Simulation summary

[r2SCAN] near-interface H interstitial in Si3N4/Si(001), 0.5 Å into the Si from interface 1, bonded to 1 N at charge +1, bonded to 1 Si at charge -1, Fermi level at the VBM of Si, against H2 molecules (remark: one site in one model; its depth differs with its charge; not checked against measurements): formation energy (charge +1) = -0.05 eV, formation energy (charge -1) = 1.10 eV
[r2SCAN] (010) 180° DW in polar Pca21-phase Hf0.5Zr0.5O2, with the tetragonal pattern reversed and the polar layers in register, which is locally Pbca, cations ordered in planes that alternate along c, at +2% biaxial strain across the polar axis (remark: not checked against measurements): wall energy = 36 mJ/m², barrier for the whole wall to move one step (with oxygen staying in its cation tetrahedron) = 606.3 mJ/m², change in polarization across the wall (with oxygen staying in its cation tetrahedron) = 86.3 μC/cm²
[r²SCAN with HSE06 band edges] ZrO2 (zirconia) (space group P4_2/nmc, tetragonal), Ni interstitial defect (Ni(i)) (remark: a lower state may be missing): zero phonon line (hole capture at charge +1) = 3.47 eV, relaxation energy (hole capture at charge +1) = 1.25 eV, mean phonon energy (hole capture at charge +1) = 51 meV, lower bound on the Huang Rhys factor (hole capture at charge +1) = 24.7, classical barrier to nonradiative capture (hole capture at charge +1) = 0.98 eV, emission width at 300 K (hole capture at charge +1) = 0.68 eV
[optB88-vdW//rev-vdW-DF2] the reaction Ti(N(CH3)2)CpN* → TiCpN* + N(CH3)2* on N/Ti-terminated TiN(100) (remark: this method puts whole depositions too far uphill): reaction energy (each species adsorbed separately) = 1.35 eV
[ωB97M-V/SMD//B3LYP-D4] intermediate in the aqueous cleavage of the Ge-Si bond of Ge(OSiH3)3-SiH3 (a cluster model of SiGe under its native oxide) by F⁻, 3 further explicit waters, etchant at 1 mol/L, associative path; at this point: adduct: Ge-Si Wiberg bond order (bond to the leaving group) = 0.91, intrinsic atomic orbital charge on the central Ge = 1.32 e, intrinsic atomic orbital charge on the leaving Si = 0.43 e, Ge-F Wiberg bond order (new bond) = 0.32
[r²SCAN+rVV10] a-SiO2 with an OH site density of 4.1 sites/nm², reaction O-H* + Mo(cht)(CO)3 → O-Mo(CO)3(cht·H)* (Mo(cht)(CO)3 = tricarbonyl(cycloheptatriene)molybdenum) at a full inhibitor layer of bis(dimethylamino)dimethylsilane (bound by SiMe2(NMe2)2 + H* → SiC4H12N* + C2H7N; 2.1 per nm²), 1.45 nm² cell (remark: one patch of a glass that a learned potential made; the slab has a lower form): Bader charge of the reacting O atom at the transition state = -1.45 e, Bader charge of the reacting H atom at the transition state = 0.42 e, Bader charge of the reacting Mo atom at the transition state = 1.48 e, Bader charge of the reacting C atom at the transition state = -0.14 e
[RPBE] NiAl (nickel monoaluminide) (space group Pm-3m, cubic), in shear on (110) along [001], other stresses relaxed (remark: not checked against measurements; in r2SCAN an instability sets in before the peak): engineering shear strain at the peak stress = 24.5 %
[transition-state theory on r²SCAN+rVV10] amorphous Si3N4 with 4.3 NH2 and 4.3 NH per nm², carrying the product of Ru(tmm)(CO)3 → Ru(tmm)(CO)2* + CO, reaction Ru(tmm)(CO)2* + H2 → Ru(tmm)(CO)(H2)* + CO, 1.16 nm² cell, gas at 10 Pa (remark: not checked against measurements; a lower path may exist; its edge-sharing tetrahedra may be unusually reactive; one patch of a glass that a learned potential made; the slab has a lower form; with estimated vibrations): log10 of the net rate per site in s⁻¹, ignoring competing reactions (150 °C) = -17.9, log10 of the net rate per site in s⁻¹, ignoring competing reactions (250 °C) = -13.7, log10 of the net rate per site in s⁻¹, ignoring competing reactions (350 °C) = -10.9, log10 of the net rate per site in s⁻¹, ignoring competing reactions (450 °C) = -8.8
[r²SCAN+rVV10] wurtzite Al0.75Sc0.25N alloyed with Y at 16.7% of the cation sites, (0001) film at +3% biaxial strain, one quasi-random Al28Sc12Y8N48 cell, lowest unconstrained path found for polarization reversal in 48 formula units (remark: not checked against measurements): switching barrier = 32.4 meV per formula unit
[r²SCAN+rVV10] hydrogenated silicon-rich silicon nitride (SRN, a-SiN:H, H atomic fraction 13%) represented by Si52N56H16, reaction Si-Si + H2O → Si-OH + H-Si of one molecule with one Si-Si bond, at one 2.5 Å bond picked as typical, with the attacked Si bonded to 3 N and 1 Si, and the leaving Si to 3 N and 1 Si at angles of 81°, 109° and 133° to the bond (remark: not checked against measurements; the glass is a bond-switching model): energy of the molecule beside the bond before it reacts (relative to the free gas and the empty glass) = -0.73 eV
[PBEsol Born charges] OH/H-terminated Ge(100)-(2×1) (one of each per dimer, all OH on the same side of the dimer row), cell's unreacted O-H bonds (1, held in place) around the step O-H* + MoO2Cl2 → O-MoO2Cl* + HCl, 1.3 nm² cell (remark: not checked against measurements; rough, from few k-points): summed infrared intensity of their stretches (before the step, field normal to the surface) = 13 km/mol
[r²SCAN+rVV10 on rev-vdW-DF2 geometries] Si(111) with a full monolayer of atomic H in atop positions, ordered monolayer of the alkene C14H25F3 (Si-H* + R-CH=CH2 → Si-CH2CH2R*, R = 12,12,12-trifluorododecyl) (remark: this kind of calculation missed its lab check): packing density with the lowest energy per molecule (out of 3.13 and 3.91) = 3.91 molecules/nm²
[LC-ωPBE-D3(BJ)/SMD//B3LYP-D4] Si–Si bond cleavage in the silicon cluster model SiH2(SiH3)-SiH3 by OH⁻ in the presence of N(CH3)4⁺ in aqueous solution, 3 further explicit waters, etchant at 1 mol/L, its parts already together, associative path (remark: this method missed its lab check; no saddle was found, so a constrained structure stands in for it): Gibbs energy of the second transition state relative to the separated reactants (Si-Si breaks, 25 °C) = 69.4 kJ/mol
[r2SCAN] a Si dangling bond (backed by three O) near the interface of SiO2 on Si(110) (model 2), 3.5 Å into the amorphous SiO2 from interface 1, total charge 0, reaction: Si• + H2 → Si-H + H (remark: one path at one site in one model; the same calculation in HSE06 missed its lab check): forward barrier = 0.63 eV, reverse barrier = 0.19 eV, reaction energy (final less initial state) = 0.44 eV
[optB86b-vdW on r²SCAN geometries] Ir (iridium) (space group Fm-3m, cubic), Na at a substitutional site (Na(Ir)) (remark: not checked against measurements): solution energy (against bulk Na) = 1.51 eV
[PBE0-D3(BJ)] gaseous GaCpMe2: dipole moment = 1.12 D, HOMO energy = -6.52 eV, computed HOMO-LUMO gap = 5.91 eV, zero-point energy = 406.9 kJ/mol, standard entropy at 298 K = 415 J/(mol K), harmonic wavenumber of the strongest infrared band = 778 cm-1
[RPBE//r²SCAN+rVV10] clean aluminum (111) surface, reaction HfCl4 → HfCl3* + Cl* (dissociative adsorption), 1.10 nm² cell (remark: not checked against measurements): adsorption energy before reaction (negative if bound) = 0.31 eV, reaction energy (from the separated reactants to the product) = 0.43 eV
[ωB97M-V//ωB97X-D3(BJ)] gas-phase dissociative ionization e⁻ + GaCl3(NMe3) → GaCl2(NMe3)⁺ + Cl + 2 e⁻ (remark: not checked against measurements): thermochemical threshold energy at 0 K = 10.87 eV
[HSE06 on r²SCAN+rVV10 geometries] antipolar orthorhombic Hf0.5Zr0.5O2 (Pbca) with 6.25 cat.% La, 6.25 cat.% Sc and charge-compensating oxygen vacancies (3.12% of O sites), stress-free, one quasi-random Hf14Zr14La2Sc2O62 cell (remark: not checked against measurements; the polar phase is strongly distorted): highest filled level relative to the polar Pca21 phase's (aligned at the anions) = 0.02 eV, lowest empty level relative to the polar Pca21 phase's (aligned at the anions) = -0.20 eV
[ωB97M-V//ωB97X-D3(BJ)] the gas-phase ion-pair formation e⁻ + Ge(O)Me → GeO⁻ + CH3⁺ + e⁻ (remark: not checked against measurements): thermochemical threshold energy at 0 K = 10.04 eV
[optB88-vdW//rev-vdW-DF2] CuAl2 (space group I4/mcm), (211) surface, outer planes as cut: Al/Cu/Cu/Al at depths of 0.0/0.2/1.4/1.6 Å, axes: 6.0 × 6.0 × 4.9 Å (remark: not checked against measurements; the surface reconstructs far from this termination): work function = 4.61 eV
[LAK on r²SCAN geometries] Ga-Zn-O in the amorphous phase (Ga:Zn at. ratio 2:1), O atom (bonded to 3 Ga and 1 Zn; to 2 Ga and 1 Zn without the defect; 2.46 Å from the defect) at an O vacancy holding one H (charge -1; as H on metal; the missing O was bonded to 2 Ga and 1 Zn; nearest metals Ga at 1.4 Å, Zn at 1.5 Å, Ga at 2.1 Å, Zn at 3.1 Å and Ga at 3.3 Å) (remark: such values missed their lab check; a learned potential made the glass; metals trap two of the electrons, and in HSE06 such forms are almost never as stable as charge +1): quadrupole coupling C_Q of ¹⁷O = 2.41 MHz
[transition-state theory on optB88-vdW//r²SCAN+rVV10] Cu(111) (clean surface), reaction Hf(OiPr)4 → C12H27HfO4* + H* (by C-H scission; Hf(OiPr)4 = tetraisopropoxohafnium) at a full inhibitor layer of aniline (bound by aniline → C6H6N* + ½ H2; 5.4 per nm²), less one molecule per cell,, 1.48 nm² cell, gas at 10 Pa (remark: not checked against measurements; with estimated vibrations): Arrhenius activation energy of the reaction from the adsorbed state (250 °C) = 1.83 eV, log10 of the rate constant of the reaction from the adsorbed state in s⁻¹ (250 °C) = -5.7, log10 of the reverse rate constant in s⁻¹ (250 °C) = 7.9, log10 of the reaction probability per collision (250 °C) = -15.1
[ωB97M-V//ωB97X-D3(BJ)] the gas-phase dissociative electron attachment e⁻ + WHCl3 → WCl3 + H⁻ (remark: not checked against measurements): thermochemical threshold energy at 0 K = 2.06 eV
[r2SCAN] InP (indium phosphide) (space group F-43m, cubic), Ga substituting for In at the (110) antiphase boundary, after sliding sideways from the ideal structure, charge 0 (remark: not checked against measurements; the reference site may not be converged): segregation energy (on the site nearest the fault plane, negative if bound) = -0.049 eV
[B2GP-PLYP-D3(BJ)//ωB97X-D3(BJ)] reaction ZrO(OH)2(g) + e⁻ → Zr(OH)2⁺(g) + O(g) + 2e⁻ (remark: not checked against measurements): thermochemical threshold energy at 0 K = 13.71 eV
[ωB97X-D3(BJ)] gaseous GaCl2(OCH2CF3)⁻, doublet, anion of: dichloro(2,2,2-trifluoroethoxo)gallium: Hirshfeld charge on the Ga atom = 0.23 e, Hirshfeld charge on each Cl atom = -0.37 e, Hirshfeld charge on the 2,2,2-trifluoroethoxo ligand = -0.48 e, Hirshfeld spin population on the Ga atom = 0.73, Hirshfeld spin population on each Cl atom = 0.10, Hirshfeld spin population on the 2,2,2-trifluoroethoxo ligand = 0.06
[transition-state theory on optB88-vdW//r²SCAN+rVV10 (no better than guessing on published processes)] bare Ru(0001) against amorphous Si3N4 having 4.3 NH2 and 4.3 NH sites per nm², initial uptake of MoF6 with no inhibitor, precursor at 10 Pa (remark: r2SCAN+rVV10 missed its lab check on sticking probabilities; first steps on ideal surfaces, not a film's selectivity; one patch of a glass that a learned potential made; the limits are for a further step that takes 1 s or no time; the slab has a lower form; this approach missed its lab check on selectivity): lower limit of log10 of the uptake rate on Ru(0001) over that on Si3N4 (400 °C) = 0.4, lower limit of log10 of the uptake rate on Ru(0001) over that on Si3N4 (550 °C) = -2.7, upper limit of log10 of the uptake rate on Ru(0001) over that on Si3N4 (400 °C) = 1.8, upper limit of log10 of the uptake rate on Ru(0001) over that on Si3N4 (550 °C) = 2.4
[B2GP-PLYP-D3(BJ)//ωB97X-D3(BJ)] the gas-phase dissociative electron attachment e⁻ + HCOOMe → O2CH + CH3⁻, parent molecule: methyl formate (remark: not checked against measurements): thermochemical threshold energy at 0 K = 3.93 eV
[binary-encounter-Bethe (BEB) theory on Hartree-Fock orbitals with an ωB97M-V threshold] gaseous HfHF3, name: trifluorohydridohafnium (remark: not checked against measurements; Hartree-Fock's electronic state may differ from DFT's): total electron-impact ionization cross section at 15 eV = 0.313 Å², total electron-impact ionization cross section at 20 eV = 1.10 Å², total electron-impact ionization cross section at 30 eV = 3.14 Å², total electron-impact ionization cross section at 50 eV = 5.15 Å², total electron-impact ionization cross section at 70 eV = 6.04 Å², total electron-impact ionization cross section at 100 eV = 6.43 Å²
[HSE06] oxygen vacancy (V_O) in the vicinity of the Al2O3/Al0.25Ga0.75N(0001) interface, 1.1 Å into the amorphous Al2O3 from interface 1, the Ga face, (0001), of Al0.25Ga0.75N against Al2O3, at a site bonded to 2 Al + 1 Ga (remark: one site in one model; shallow levels aren't counted; a lower structure may be missing): stable charge with the Fermi level at the VBM of Al0.25Ga0.75N = 2 e, stable charge with the Fermi level at the CBM of Al0.25Ga0.75N = 0.00 e
[RPBE on r²SCAN geometries] interstitially incorporated Si in amorphous TiSi, relaxed from the largest voids, mean over sites (remark: not checked against measurements; a learned potential made the glass): solution energy (against bulk Si) = 0.33 eV